Calculations on RbCaCuF₆ (rubidium calcium copper fluoride) [Imma, #74] with r²SCAN shifted to the HSE06 gap yield a refractive index na at 589 nm of 1.60, a n (E ∥ b, λ = 589 nm) of 1.63 and an index of refraction for c-polarized light (589 nm) of 1.63.
With r2SCAN, we obtain for Mg₂Pd₅Sb₂ (magnesium palladium antimonide) [P4/mmm, #123] a number of electrons in occupied 4d states per Pd atom of 9.5, an EF-referenced center of mass of the occupied Pd 4d partial DOS of -3.02 eV, a number of electrons in occupied 5s states per Sb atom of 1.6, an EF-referenced center of mass of the occupied Sb 5s partial DOS of -10.36 eV, a number of electrons in occupied 5p states per Sb atom of 3.7 and an EF-referenced center of mass of the occupied Sb 5p partial DOS of -4.13 eV.
Calculations on C14H32Cl8Fe2N4O6 [P-1] with r²SCAN+rVV10 yield an energy above the hull (EAH) of 143 meV/atom, a cohesive energy per atom of 4.16 eV per atom and a D_calc of 1.84 g/cc.
With r2SCAN, we obtain for intermetallic VCrNi₆ [Amm2, #38] an absolute value of eQV_zz/h at the chromium nucleus of 1.80 MHz and a highest Cr NQR frequency of 1.02 MHz.